| formula | symmetry | case | method | remark | defect formation energy [eV] |
|---|---|---|---|---|---|
| Al2SeS | Pmn21 | neutral Al vacancy (next to 1 Al and 3 S), 32-atom cell, from the pure elements | DFT (LDA) | doubtful: it includes the strain energy of another functional's geometry | 3.11 |
| CuAlGe2P4 | I-4, No. 82 | P_Al^{×} center, 32 atoms per supercell, pure elements as reference | PET-OMat-S (machine-learned potential) | - | 2.40 |